Formula	Symmetry	Case	Theory	Donor ionisation energy EC − ED calculated with HSE06 [eV]	Acceptor transition level of the defect above the valence band maximum (HSE06) [eV]	Deepest defect level from the nearest band edge (HSE06) [eV]
Al6AsP5	P31m	Si on P's site	the study of a defect in HSE06 (with r2SCAN+rVV10's lattice and size correction)	2.45	0.65	0.65